Ga4AlBN2As4 [Cm, no. 8] | HSE06 | electronic DOS in a window of about ±0.4 eV centered on the Fermi energy 0.047 states/eV per atom | ΔE_mix vs. P3m1 Ga2AlNAs2 and P3m1 Ga2BNAs2 20.14 meV/atom
W4CuAgAl6 [C2/m, no. 12] | r2SCAN | electronic DOS in a window of about ±0.4 eV centered on the Fermi energy 0.478 states/eV per atom
AuAg4Sn [Pm, no. 6] | r2SCAN | electronic DOS in a window of about ±0.4 eV centered on the Fermi energy 0.255 states/eV per atom
B6Si [R-3m, no. 166] | SCAN | electronic DOS in a window of about ±0.4 eV centered on the Fermi energy 0.101 states/eV per atom
BaPbIn2N2 [Imma, no. 74] | PBEsol | electronic DOS in a window of about ±0.4 eV centered on the Fermi energy 0.309 states/eV per atom
TiAu3 [R-3m] | r2SCAN | electronic DOS in a window of about ±0.4 eV centered on the Fermi energy 0.928 states/eV per atom | spin polarization near the Fermi level 47.08 % | largest on-site spin moment 1.462 μ_B
MnVSe4 [P2/m, no. 10] | r²SCAN+rVV10 | electronic DOS in a window of about ±0.4 eV centered on the Fermi energy 0.389 states/eV per atom | spin polarization near the Fermi level 68.35 % | maximum phonon frequency at Γ (simulation cell) 287.1 1/cm | largest on-site spin moment 3.379 μ_B | ΔE_mix vs. P-3m1 MnSe2 and P-3m1 VSe2 2.386 meV/atom
Zr4PN3 [Pm-3m, no. 221] | LAK | electronic DOS in a window of about ±0.4 eV centered on the Fermi energy 0.364 states/eV per atom